Simulation summary

According to PET-OMat-S (machine-learned potential), the point defect Ir_V in B2 VRu in Pm-3m, cubic (1 in every 16 substituted) has a ΔE_sub of 0.17 eV.
According to r2SCAN, Co substituting for Ge (site 1 of 2) in GeS2 in Fdd2 (1 in 12) has a ΔE_sub of 1.77 eV.
At the r2SCAN+D3(BJ) level, the point defect Rh_Hf in HfSe3 in P21/m, monoclinic (1 in every 8 substituted) shows a ΔE_sub of 4.99 eV.
At the HSE06 level, the point defect Si_C in Ti4NbC4 in I4/m, tetragonal (1 in every 16 substituted) (remark: doubtful: it includes the strain energy of another functional's geometry) shows a ΔE_sub of 3.48 eV.